r2SCAN+rVV10 predicts that a single Ga adatom on 4H-SiC(0001), with one H on each top Si atom (remark: this method missed its lab check on metal adatoms; may depend on the cell and k-mesh) has an adatom adsorption energy, E_ads = E(slab+atom) − E(slab) − E(atom) of -0.335 eV.
RPBE predicts that a single Zr adatom on W(211) (remark: the same calculation in r2SCAN+rVV10 missed its lab check on metal adatoms) has an adatom adsorption energy, E_ads = E(slab+atom) − E(slab) − E(atom) of -6.515 eV.
RPBE predicts that a single Co adatom on Rh(111) under 3% of biaxial tension (remark: the same calculation in r2SCAN+rVV10 missed its lab check on metal adatoms) has an adatom adsorption energy, E_ads = E(slab+atom) − E(slab) − E(atom) of -3.354 eV.
PBEsol gives a lone Ta ad-atom on Al(100) (remark: the same calculation in r2SCAN+rVV10 missed its lab check on metal adatoms; the adatom is metastable, as it's lower once it enters or rearranges the surface) an adatom adsorption energy, E_ads = E(slab+atom) − E(slab) − E(atom) of -6.046 eV.